Simulation summary

BiMn, (10-10) thin film, about 11 Å thick | DFT (PBE) | magnetic moment 1.79 μB/atom
PtNiAl2 in Pmn21, (100) surface, 8.3 Å film | PBE+rVV10L | electronic DOS in a window of about ±0.2 eV centered on the Fermi energy 0.453 states/eV per atom